DFT-r2SCAN predicts that tetragonal Al2Au2Cd [No. 115] has a net magnetic moment μ of 0.00 μB/atom.
DFT-r2SCAN predicts that triclinic FeMn5Y3 [No. 1] has a net magnetic moment μ of 0.24 μB/atom.
DFT-PBE predicts that monoclinic Ce2Si4Ti3 [No. 14] has a net magnetic moment μ of 0.00 μB/atom.
HSEsol predicts that orthorhombic As2Cs2Sn [No. 72] has a net magnetic moment μ of 0.00 μB/atom.
r2SCAN+rVV10 gives BaSb2 [P21/m] a net magnetic moment μ of 0.00 μB/atom.
DFT-r2SCAN gives Ba5PdPb4 [P-1] a net magnetic moment μ of 0.00 μB/atom.
DFT-r2SCAN predicts that tetragonal Nb2Si2Y [No. 127] has a net magnetic moment μ of 0.00 μB/atom.
DFT-PBE predicts that triclinic ClRe3Se4 [No. 2] has a net magnetic moment μ of 0.00 μB/atom.
r2SCAN+D4 predicts that triclinic tellurium pentoxide [No. 2] has a net magnetic moment μ of 0.00 μB/atom.
DFT-r2SCAN gives double perovskite Ba2O6UY (remark: the magnetic order is undecided) a net magnetic moment μ of 0.00 μB/atom.
r2SCAN+U predicts that CoO2 [Pnnm] has a net magnetic moment μ of 0.33 μB/atom.
r2SCAN+U gives Fe3V2O8 [P1] a net magnetic moment μ of 0.92 μB/atom.
DFT-r2SCAN predicts that rhombohedral Fe7Ta6 [No. 166] has a net magnetic moment μ of 0.00 μB/atom.
DFT-r2SCAN gives orthorhombic H2O5Sr3V2 [No. 71] a net magnetic moment μ of 0.00 μB/atom.
DFT-r2SCAN gives monoclinic lithium metaarsenite [No. 14] a net magnetic moment μ of 0.00 μB/atom.
r2SCAN+U gives MgCoF5 [C2/c] a net magnetic moment μ of 0.00 μB/atom.
r2SCANh gives NaGaTe2 [I4/mcm] a net magnetic moment μ of 0.00 μB/atom.
DFT-PBE gives tetragonal Ni5Sb5Ti4 [No. 82] a net magnetic moment μ of 0.00 μB/atom.
DFT-PBEsol predicts that monoclinic Mg3Mn2Na5Se10 [No. 12] (remark: the magnetic order is undecided) has a net magnetic moment μ of 0.29 μB/atom.
DFT-r2SCAN gives rhombohedral Ir6PY2 [No. 166] a net magnetic moment μ of 0.00 μB/atom.
r2SCAN+rVV10 predicts that monoclinic Cl6KOs [No. 12] has a net magnetic moment μ of 0.00 μB/atom.
r2SCAN+rVV10 predicts that monoclinic Br3CrTl [No. 15] has a net magnetic moment μ of 0.00 μB/atom.
r2SCAN+rVV10 gives cubic molybdenum(III) chloride [No. 221] a net magnetic moment μ of 0.00 μB/atom.
r2SCAN+D4 predicts that rhombohedral Cl11N3P4 [No. 146] has a net magnetic moment μ of 0.00 μB/atom.